DFT results

crystal & case & functional & remark & result \\
\hline
gas-phase reaction Rh(Me-amd)(C2H4)2 + NH3 → Rh(NH2)(C2H4)2 + HMe-amd & Me-amd: N,N'-dimethylacetamidinato & transition-state theory on ωB97M-V//PBE0-D3(BJ) & not checked against measurements; the saddle lies below the separated products; the barrier from the reactants' complex may be much higher & log10 of the rate per molecule in s⁻¹ under 100 Pa of the co-reactant (300 °C) -2.9; log10 of the rate per molecule in s⁻¹ under 100 Pa of the co-reactant (400 °C) -1.1 \\
gas-phase reaction Fe(iPr-amd)3 + H2O → Fe(OH)(iPr-amd)2 + HiPr-amd & iPr-amd: N,N'-diisopropylacetamidinato & transition-state theory on r2SCAN-D4//PBE0-D3(BJ) & not checked against measurements; a ground state's spin is unsure; the barrier from the reactants' complex may be much higher & log10 of the rate per molecule in s⁻¹ under 100 Pa of the co-reactant (200 °C) 0.1; log10 of the rate per molecule in s⁻¹ under 100 Pa of the co-reactant (300 °C) 0.3; log10 of the rate per molecule in s⁻¹ under 100 Pa of the co-reactant (400 °C) 0.5 \\
gas-phase reaction Ag(iPr-amd) + H2O → Ag(OH) + HiPr-amd & iPr-amd: N,N'-diisopropylacetamidinato & transition-state theory on ωB97M-V//PBE0-D3(BJ) & not checked against measurements; the saddle lies below the separated products; the reactants first form a complex; the barrier from the reactants' complex may be much higher & log10 of the rate per molecule in s⁻¹ under 100 Pa of the co-reactant (200 °C) 2.4 \\
gas-phase reaction Al(Me-amd)3 + H2O → Al(OH)(Me-amd)2 + HMe-amd & Me-amd: N,N'-dimethylacetamidinato & transition-state theory on PBE0-D3(BJ) & not checked against measurements; the saddle lies below the separated products; the reactants first form a complex; the barrier from the reactants' complex may be much higher & log10 of the rate per molecule in s⁻¹ under 100 Pa of the co-reactant (200 °C) 3.9; log10 of the rate per molecule in s⁻¹ under 100 Pa of the co-reactant (300 °C) 3.5; log10 of the rate per molecule in s⁻¹ under 100 Pa of the co-reactant (400 °C) 3.2 \\